Computed values

compound & space group & functional & result \\
\hline
PtNi₃Fe₄Si₁₆ & P4/mmm, no. 123 & DFT (PBEsol) & net magnetic moment 0.00 μB per atom \\
Cu₂AgSbS₄(001) & I4̄2m, no. 121 & DFT (r2SCAN) & ionization potential 5.25 eV \\